Computed values

We ran DFT-r2SCAN on hexagonal Mg5ZnIn2 (P6_3/mmc, no. 194) and found that its Zn–In nearest-neighbor distance is 2.68 Å, its Mg–Zn nearest-neighbor distance is 2.76 Å and its Mg–In nearest-neighbor distance is 2.92 Å.